Simulation summary

Sc3InTe6 in R3, temperature: 900, bands: hse06, carriers: holes, doping: 19
functional: strained cells' levels (r2SCAN, without spin-orbit coupling)
deformation potential constant for holes: 2.5 eV